First-principles data

Crystal; Space group; Theory; Result
VSb₃P₄O₁₆; Pm, #6; HSE06 hybrid DFT; computed VBM–CBM gap 2.60 eV
VAsO4; P21/c; r2SCAN meta-GGA; "K/μ 2.46; longitudinal speed of sound 5.66 km s⁻¹; S-wave velocity V_S 2.91 km s⁻¹; average sound velocity 3.25 km s⁻¹; Θ_D 428 K; κ_min 1.2 W/mK"
SnMgBa₂Te₅; Cmc2₁, #36; r2SCAN+rVV10; "nearest-neighbour Sn–Te distance 2.75 Å; nearest-neighbour Mg–Te distance 2.77 Å; nearest-neighbour Ba–Te distance 3.40 Å"
ZrAs; R3m; r2SCAN meta-GGA; "free-carrier plasma energy without interband screening 1.77 eV; lowest of the three principal unscreened plasma energies 1.42 eV; position of the lowest plasmon resonance 18.57 eV; solar absorptance α_s (opaque) 48 %; luminous transmittance of a 10 nm thick film 31 %; width of the hyperbolic frequency range 0.00 eV"